We ran PBE0-D3(BJ) on the gas-phase reaction [Ga(OMe)3]2 → 2 Ga(OMe)3 (remark: not checked against measurements) and found that its dissociation enthalpy (T = 298 K) is 197.9 kJ mol⁻¹ and its reaction entropy change at 298 K, 1 bar is 203 J/(mol K).
We ran ωB97M(2)//PBE0-D3(BJ) on the gas-phase reaction [AlH2I]2 → 2 AlH2I (remark: not checked against measurements) and found that its dissociation enthalpy (T = 298 K) is 120.1 kJ mol⁻¹.
When the gas-phase reaction [BH2(NEtMe)]2 → 2 BH2(NEtMe) is calculated with ωB97M(2)//PBE0-D3(BJ) (remark: not checked against measurements), the dissociation enthalpy (T = 298 K) is 84.3 kJ mol⁻¹.
We ran ωB97M-V//PBE0-D3(BJ) on the gas-phase reaction [BMe2(OAc)]2 → 2 BMe2(OAc) (remark: not checked against measurements) and found that its dissociation enthalpy (T = 298 K) is 59.7 kJ mol⁻¹, its ΔGr at 298 K and 1 bar is 0.0 kJ mol⁻¹, its ΔGr at 500 K and 1 bar is -43 kJ mol⁻¹ and its ΔGr at 700 K and 1 bar is -84 kJ mol⁻¹.